First-principles data

Within DFT (r2SCAN), a Ge-on-Ni substitution (site 3 of 3) in Ni₅Ba₆O₁₅ (R32) (1 in 5) is found to have a total spin magnetic moment of the cell of 2 Bohr magnetons and a largest single-site spin moment (m_max) of 1.640 Bohr magnetons.
Within hybrid DFT (HSE06), neutral interstitial O in TaTiVO₆ (P4₂nm) (36-atom cell) is found to have a total spin magnetic moment of the cell of 6 Bohr magnetons and a largest single-site spin moment (m_max) of 1.492 Bohr magnetons.
A C-on-P substitution (site 2 of 2) in Ga₂InPAs₂ (P3m1) (1 in 8) was studied in DFT (LDA) (remark: doubtful), where its total spin magnetic moment of the cell equals 0.001 Bohr magnetons and its largest single-site spin moment (m_max) equals 0.000 Bohr magnetons.
A Se-on-Ag substitution in β-AlAgO₂ (1 in 8) was studied in GAM, where its total spin magnetic moment of the cell equals 0.999 Bohr magnetons and its largest single-site spin moment (m_max) equals 0.426 Bohr magnetons.
Within DFT-PBEsol, a neutral Cs-site vacancy in NiCsC₂N₂Cl (I4/mmm) (28-atom cell) is found to have a total spin magnetic moment of the cell of 3.001 Bohr magnetons and a largest single-site spin moment (m_max) of 1.219 Bohr magnetons.
Within HLE17, a P-on-Se substitution (next to 3 Mg and 1 Zn) in ZnCd₂MgSe₄ (P3m1) (1 in 16) (remark: doubtful: the moment doesn't fit the electron count, so bands are partly filled on this k-mesh) is found to have a total spin magnetic moment of the cell of 0.820 Bohr magnetons and a largest single-site spin moment (m_max) of 0.292 Bohr magnetons.
Within rev-vdW-DF2, a vanadium-on-W substitution (next to 6 Te) in MoWSeTe₃ (P6̄m2) (1 in 6) (remark: doubtful: the moment doesn't fit the electron count, so bands are partly filled on this k-mesh) is found to have a total spin magnetic moment of the cell of 0.621 Bohr magnetons and a largest single-site spin moment (m_max) of 0.323 Bohr magnetons.
A Cd-on-Cu substitution (6-fold site) in FeCuSe₂ (P4̄2m) (1 in 8) was studied in DFT (r2SCAN), where its total spin magnetic moment of the cell equals 0.909 Bohr magnetons and its largest single-site spin moment (m_max) equals 3.466 Bohr magnetons.
A neutral Ca vacancy in BaCa2P2 (P-3m1) (45-atom cell) was studied in DFT-PBEsol, where its total spin magnetic moment of the cell equals 2 Bohr magnetons and its largest single-site spin moment (m_max) equals 0.265 Bohr magnetons.
An Ag-on-Mn substitution in a sheet of MnCa₂I₆ (1 in 4) was studied in DFT (r2SCAN), where its total spin magnetic moment of the cell equals 16 Bohr magnetons and its largest single-site spin moment (m_max) equals 4.666 Bohr magnetons.
Within LC-ωPBE, a Lu-on-Ca substitution in scheelite-type MoCaO₄ (I4₁/a) (12.5% Lu) is found to have a total spin magnetic moment of the cell of 1 Bohr magnetons.
Within r2SCAN+D3(BJ), a neutral F interstitial defect in VMg₂I₆ (P3̄1m) (27-atom cell) is found to have a total spin magnetic moment of the cell of 8 Bohr magnetons and a largest single-site spin moment (m_max) of 2.545 Bohr magnetons.
Within DFT-PBEsol, Gd substituting for Ta in M'-YTaO4 (P2/c) (1 in 4) is found to have a total spin magnetic moment of the cell of 5 Bohr magnetons and a largest single-site spin moment (m_max) of 6.716 Bohr magnetons.
An As-on-Te substitution in VHfS₂Te₂ (P2/m) (1 in 8) was studied in HSEsol, where its total spin magnetic moment of the cell equals 5.45 Bohr magnetons and its largest single-site spin moment (m_max) equals 1.728 Bohr magnetons.
Within DFT-PBEsol, a neutral Al-site vacancy in Al₂BAs₃ (I4̄m2) (30-atom cell) (remark: doubtful: the moment doesn't fit the electron count, so bands are partly filled on this k-mesh) is found to have a total spin magnetic moment of the cell of 0.543 Bohr magnetons and a largest single-site spin moment (m_max) of 0.048 Bohr magnetons.
Within BEEF-vdW, a Pb-on-Ga substitution in GaSr₂BaO₄F (I4/mcm) (1 in 4) is found to have a total spin magnetic moment of the cell of 1.002 Bohr magnetons and a largest single-site spin moment (m_max) of 0.160 Bohr magnetons.
Within MS-B86bl, a Sn-on-Al substitution (site 2 of 2) in Al₃Fe₄V (P4/mmm) (1 in 12) (remark: doubtful) is found to have a total spin magnetic moment of the cell of 4.252 Bohr magnetons.
An Al-on-Pb substitution (site 1 of 2) in Pb₂NaKBr₆ (R3) (1 in 6) was studied in DFT (LDA) (remark: doubtful: the moment doesn't fit the electron count, so bands are partly filled on this k-mesh), where its total spin magnetic moment of the cell equals 0.778 Bohr magnetons and its largest single-site spin moment (m_max) equals 0.413 Bohr magnetons.
Within BEEF-vdW, a N-on-S substitution in MoSTe (Pnma) (1 in 8) (remark: doubtful) is found to have a total spin magnetic moment of the cell of 0.336 Bohr magnetons and a largest single-site spin moment (m_max) of 0.064 Bohr magnetons.
Within DFT (r2SCAN), an Ir-on-Pt substitution in Cu3Au-type Pt₃Mn (4.17% Ir) (remark: doubtful: differences from other cells or methods may come from unequal k-meshes, smearings or other settings) is found to have a total spin magnetic moment of the cell of 34.69 Bohr magnetons.
Within DFT-PBEsol, a neutral Y vacancy in Cs2LiYI6 (Fm-3m) (40-atom cell) (remark: doubtful: the moment doesn't fit the electron count, so bands are partly filled on this k-mesh) is found to have a total spin magnetic moment of the cell of 0.566 Bohr magnetons and a largest single-site spin moment (m_max) of 0.035 Bohr magnetons.
Within r2SCAN+rVV10, a Zn-on-Sn substitution in pyrite-type SnO₂ (Pa3̄) (1 in 16) is found to have a total spin magnetic moment of the cell of 2 Bohr magnetons and a largest single-site spin moment (m_max) of 0.189 Bohr magnetons.
Within vdW-DF-cx+U, a neutral Cd vacancy in MgCdZn2O4 (I-42m) (32-atom cell) is found to have a total spin magnetic moment of the cell of 2 Bohr magnetons and a largest single-site spin moment (m_max) of 0.396 Bohr magnetons.
Within AM05+U, Au substituting for Al in 2H-CuAlO2 (P63/mmc) (1 in 8) (remark: doubtful) is found to have a total spin magnetic moment of the cell of 0.404 Bohr magnetons and a largest single-site spin moment (m_max) of 0.165 Bohr magnetons.